Relaxed structures from a DFT study of vanadium (V, which isn't a vacancy) on Al's site in YAl3N4 (Cm)

They can include metastable forms and reference structures, such as a clean host or a free molecule. Learned potentials proposed many of the starting structures, and made any amorphous part.

A periodic cell (Al26N36VY9, charge -1, net moment 3 μB), relaxed in DD-RSH-CAM:
72
Lattice="0 -9.8123 0 9.1326 0 5.0285 -8.6343 -4.9061 5.0669" pbc="T T T"
N 0.129 -8.174 1.32
N 0.156 -4.907 1.326
N 0.13 -1.642 1.32
Al 1.839 -8.187 2.059
Al 1.857 -4.906 2.08
Al 1.839 -1.625 2.059
Al -1.333 -8.169 2.456
Al -1.308 -4.907 2.457
Al -1.332 -1.646 2.456
N -1.215 -9.813 3.437
N -1.196 -6.538 3.44
N 4.718 -4.908 3.425
N -1.197 -3.276 3.441
N 4.67 -8.161 3.466
N 4.669 -1.654 3.468
N 1.298 -8.199 3.899
N 1.314 -4.905 3.942
N 1.297 -1.612 3.899
N -4.619 -9.812 3.983
N -4.631 -6.533 3.984
N -4.629 -3.278 3.985
N 7.098 -9.812 4.132
Al 0.404 -9.812 4.429
Al 6.331 -4.906 4.441
Al -5.508 -11.45 4.49
Al -5.508 -8.176 4.49
Al 6.284 -8.179 4.499
Al 0.421 -6.566 4.455
Al -5.535 -4.906 4.475
Al 0.42 -3.247 4.455
Al 6.284 -1.634 4.501
Y 9.094 -9.813 5.019
Y 3.233 -4.908 5.04
Y 3.17 -11.456 5.056
Y -2.693 -9.815 5.058
Y 3.173 -8.173 5.056
Y -2.686 -6.522 5.074
Y -2.685 -3.296 5.076
N 0.24 -12.907 6.403
N -2.559 -11.454 6.4
N 3.363 -9.815 6.385
N -2.559 -8.175 6.4
N 0.24 -6.719 6.402
N 3.391 -6.536 6.385
N -2.675 -4.911 6.413
N 3.393 -3.281 6.386
N -5.815 -11.45 6.521
N 0.115 -9.813 6.511
N -5.815 -8.176 6.521
N -5.855 -4.906 6.512
N 6.045 -4.908 6.51
N 6.015 -8.158 6.555
N 6.016 -1.655 6.555
Al -0.83 -11.438 7.109
Al 5.064 -9.813 7.139
Al -0.83 -8.188 7.108
Al 5.073 -6.537 7.146
Al 5.075 -3.277 7.146
V -0.737 -4.908 7.157
Al -4.035 -11.458 7.517
Al 1.892 -9.814 7.503
Al -4.035 -8.17 7.517
Al 1.894 -6.577 7.465
Al -4.083 -4.909 7.539
Al 1.895 -3.24 7.465
N 1.947 -4.908 8.44
N 2.022 -11.442 8.495
N 2.022 -8.187 8.495
N -1.422 -11.456 9.007
N -1.423 -8.167 9.006
Y 0.507 -11.447 10.079
Y 0.506 -8.18 10.078

A periodic cell (Al26N36VY9, charge -2, net moment 4 μB), relaxed in DD-RSH-CAM:
72
Lattice="0 -9.8123 0 9.1326 0 5.0285 -8.6343 -4.9061 5.0669" pbc="T T T"
N 0.122 -8.214 1.268
N 0.179 -4.907 1.321
N 0.122 -1.602 1.268
Al 1.806 -8.197 2.058
Al 1.875 -4.906 2.078
Al 1.807 -1.615 2.057
Al -1.329 -8.192 2.421
Al -1.295 -4.908 2.449
Al -1.329 -1.624 2.421
Al 4.454 -9.814 2.522
N -1.229 -9.813 3.437
N -1.187 -6.567 3.372
N 4.727 -4.908 3.41
N -1.19 -3.248 3.374
N 4.625 -8.143 3.506
N 4.624 -1.672 3.507
N 1.259 -8.187 3.893
N 1.348 -4.904 3.934
N 1.258 -1.622 3.892
N -4.604 -9.813 3.991
N -4.582 -6.54 3.996
N -4.582 -3.272 3.995
N 7.056 -9.812 4.092
Al 0.39 -9.812 4.419
Al 6.336 -4.907 4.438
Al -5.481 -11.459 4.501
Al -5.481 -8.166 4.501
Al 6.262 -8.185 4.498
Al 0.388 -6.517 4.475
Al -5.479 -4.907 4.52
Al 0.388 -3.294 4.475
Al 6.261 -1.628 4.498
Y 3.26 -4.908 5.045
Y 3.115 -11.47 5.082
Y -2.684 -9.814 5.078
Y 3.118 -8.16 5.082
Y -2.626 -6.491 5.067
Y -2.625 -3.326 5.067
N 0.295 -12.875 6.443
N -2.546 -11.474 6.404
N 3.361 -9.815 6.392
N -2.546 -8.155 6.404
N 0.294 -6.752 6.442
N 3.414 -6.529 6.396
N -2.848 -4.909 6.435
N 3.415 -3.288 6.396
N -5.812 -11.458 6.519
N 0.119 -9.813 6.526
N -5.811 -8.167 6.519
N 6.013 -8.171 6.544
N 6.055 -4.907 6.497
N 6.014 -1.642 6.544
N -5.886 -4.906 6.553
V -0.896 -4.907 7.012
Al -0.813 -11.446 7.121
Al 5.065 -9.813 7.138
Al -0.813 -8.18 7.121
Al 5.096 -6.542 7.154
Al 5.096 -3.271 7.153
Al -4.035 -11.471 7.517
Al 1.904 -9.814 7.526
Al -4.034 -8.157 7.517
Al 1.92 -6.554 7.489
Al 1.92 -3.264 7.49
N 2.046 -11.445 8.516
N 2.047 -8.183 8.515
N 2.075 -4.908 8.481
N -1.423 -11.459 9.014
N -1.424 -8.165 9.014
Y 0.438 -4.907 9.958
Y 0.511 -11.45 10.083
Y 0.51 -8.177 10.082

A periodic cell (Al26N36VY9, charge -4, net moment 2 μB), relaxed in DD-RSH-CAM:
72
Lattice="0 -9.8123 0 9.1326 0 5.0285 -8.6343 -4.9061 5.0669" pbc="T T T"
N 0.089 -8.197 1.239
N 0.138 -4.988 1.177
N 0.137 -1.581 1.223
Al 1.783 -8.197 2.032
Al 1.828 -4.973 1.966
Al 1.808 -1.599 2.033
Al -1.37 -8.206 2.397
Al -1.274 -4.971 2.409
Al -1.297 -1.609 2.4
Al 4.494 -9.756 2.54
Al 4.471 -6.458 2.515
Al 4.53 -3.205 2.51
N -1.224 -3.278 3.265
N -1.239 -9.822 3.433
N -1.223 -6.618 3.377
N 4.574 -8.085 3.516
N 4.553 -4.806 3.528
N 4.543 -1.596 3.549
N 1.27 -5.06 3.716
N 1.198 -1.638 3.822
N 1.248 -8.237 3.879
N -4.626 -9.791 3.985
N 7.132 -3.204 3.994
N -4.525 -13.083 4.066
N 7.023 -9.757 4.115
N -4.525 -6.548 4.051
N 6.979 -6.412 4.084
Al 0.411 -3.434 4.342
Al 0.366 -9.853 4.4
Al 0.375 -6.581 4.396
Al -5.443 -11.462 4.538
Al -5.494 -8.145 4.507
Al 6.207 -8.137 4.502
Al 6.21 -1.56 4.523
Al -5.415 -4.91 4.584
Al 6.173 -4.813 4.571
Y -2.539 -12.995 5.137
Y -2.717 -9.666 5.063
Y 3.099 -8.185 5.091
Y -2.543 -6.368 5.165
Y 2.993 -4.859 5.165
Y 2.984 -1.79 5.157
N 1.172 -3.565 6.029
N -2.766 -11.257 6.421
N 3.323 -9.867 6.371
N 0.232 -6.705 6.427
N 3.395 -6.55 6.418
N -5.846 -11.473 6.501
N -5.853 -8.169 6.491
N -2.606 -8.068 6.469
N -2.774 -4.769 6.473
N 3.717 -3.299 6.458
N 6.08 -11.399 6.57
N 0.053 -9.822 6.592
N 5.962 -8.175 6.564
N -5.861 -4.893 6.556
N 6.101 -4.934 6.581
V -0.556 -4.441 6.913
Al 5.038 -9.832 7.132
Al -0.87 -8.14 7.16
Al 5.087 -6.528 7.188
Al 5.3 -3.271 7.237
Al -1.108 -11.431 7.288
Al 1.884 -9.85 7.536
Al 1.898 -6.561 7.499
Al 2.214 -3.326 7.534
N 2.121 -11.477 8.513
N 2.024 -8.193 8.509
N 2.139 -4.954 8.545
Y 0.415 -11.517 9.912
Y 0.415 -4.893 9.925
Y 0.459 -8.177 10.066

A periodic cell (Al26N36VY9, charge -3, net moment 5 μB), relaxed in DD-RSH-CAM with forces of up to 0.17 eV/Å left:
72
Lattice="0 -9.8123 0 9.1326 0 5.0285 -8.6343 -4.9061 5.0669" pbc="T T T"
N 0.123 -8.223 1.26
N 0.176 -4.871 1.299
N 0.126 -1.592 1.298
Al 1.8 -8.213 2.047
Al 1.861 -4.888 2.064
Al 1.802 -1.611 2.054
Al -1.322 -8.191 2.405
Al -1.288 -4.894 2.427
Al -1.316 -1.62 2.421
Al 4.458 -9.811 2.53
N -1.188 -6.556 3.346
N -1.228 -9.804 3.441
N 4.698 -4.923 3.431
N -1.189 -3.246 3.38
N 4.604 -8.136 3.526
N 4.641 -1.676 3.495
N 1.271 -8.202 3.881
N 1.345 -4.901 3.926
N 7.168 -3.301 3.946
N 1.264 -1.621 3.901
N -4.572 -9.828 3.993
N -4.573 -6.545 4.02
N -4.554 -3.26 3.995
N 7.024 -9.789 4.077
Al 0.393 -9.811 4.416
Al 0.388 -6.529 4.436
Al -5.469 -11.46 4.502
Al -5.466 -8.186 4.506
Al 6.253 -8.176 4.511
Al -5.464 -4.895 4.521
Al 6.319 -4.924 4.45
Al 0.39 -3.292 4.474
Al 6.285 -1.632 4.475
Y 3.132 -11.467 5.057
Y -8.603 -11.442 5.063
Y -2.667 -9.827 5.09
Y 3.097 -8.149 5.118
Y -2.601 -6.493 5.069
Y 3.235 -4.919 5.079
Y -2.611 -3.327 5.075
N 0.3 -12.865 6.444
N -2.549 -11.481 6.431
N 3.377 -9.831 6.384
N -2.558 -8.167 6.403
N 0.261 -6.756 6.367
N -2.856 -4.912 6.429
N 3.427 -3.268 6.384
N -5.817 -11.458 6.509
N 0.115 -9.812 6.531
N -5.799 -8.169 6.526
N 3.367 -6.525 6.452
N 6.037 -4.912 6.508
N 6.03 -1.643 6.542
N 6 -8.166 6.554
N -5.869 -4.906 6.557
V -0.907 -4.929 7.013
Al -0.812 -11.442 7.139
Al 5.077 -9.82 7.137
Al -0.821 -8.163 7.124
Al 5.104 -3.265 7.15
Al 5.066 -6.543 7.177
Al -4.056 -11.473 7.528
Al 1.922 -9.839 7.526
Al -4.035 -8.171 7.524
Al 1.939 -3.24 7.493
Al 1.824 -6.553 7.573
N 2.063 -11.446 8.516
N 2.097 -8.256 8.505
N 2.117 -4.836 8.479
N -1.421 -11.464 9.032
Y 0.435 -4.944 9.888
Y 0.504 -8.109 9.998
